{"compound": "Mg2SeTe", "space_group": "P3m1", "system": "P = 6 GPa", "method": "r2SCAN meta-GGA", "lattice constant a [Å]": 4.235, "lattice constant c [Å]": 6.856, "density [g/cm³]": 3.979, "mean distance to the nearest neighbour [Å]": 2.539, "shortest distance from Se to its first shell of neighbours [Å]": 2.487, "longest distance from Se to its first shell of neighbours [Å]": 2.526}
{"compound": "FeWB4", "space_group": "Immm", "method": "RPA@PBEsol", "remark": "doubtful: it includes the strain energy of another functional's geometry", "formation energy [eV/atom]": 0.0}
{"compound": "GaAl3Sb2As2", "space_group": "Pmm2", "method": "r2SCAN meta-GGA", "hole mass (harmonic mean over directions) [m_e]": 0.197, "highest zone-centre vibration of the computed cell [cm⁻¹]": 355.2, "energy of mixing from GaAl3As4 and GaAl3Sb4 in the Pmm2 structure [meV/atom]": 38.12}
{"compound": "AgPN2", "space_group": "I-42d", "method": "r2SCAN+D3(BJ)-ATM", "formation energy [eV/atom]": -0.2}
{"compound": "RbY2AgS4", "space_group": "P-6m2", "method": "PBEsol+SOC", "volume [Å³/atom]": 24}
{"compound": "HfPtNiZn", "space_group": "F-43m", "method": "HSE06 hybrid DFT", "bulk modulus [GPa]": 173}
{"compound": "HfTi2Au2NiAl3", "space_group": "Amm2", "method": "HSE06 hybrid DFT", "density of states within about 0.2 eV of the Fermi level [states/eV per atom]": 0.334}
{"compound": "Ba4RhAsBrCl", "space_group": "P2/m", "system": "+2% strain along the [010] axis, no transverse cell relaxation", "method": "DFT (PBEsol)", "remark": "without LO-TO splitting", "highest zone-center phonon [cm-1]": 149}
{"compound": "La3ScS", "space_group": "Pm-3m", "method": "PET-OMat-S (machine-learned potential)", "longitudinal speed of sound in a polycrystal [km/s]": 3.961, "transverse speed of sound in a polycrystal [km/s]": 2.205, "elastic Debye temperature [K]": 225.1}
{"compound": "Ru2GeZn", "space_group": "P4/mmm", "method": "DFT (PBEsol)", "formation energy [eV/atom]": -0.1}
{"compound": "CsRbH2Se2", "space_group": "P1", "method": "WC", "volume [Å³/atom]": 30}
{"compound": "LiCaP", "space_group": "P-62m", "method": "r2SCAN meta-GGA", "hole mass (harmonic mean over directions) [m_e]": 0.367}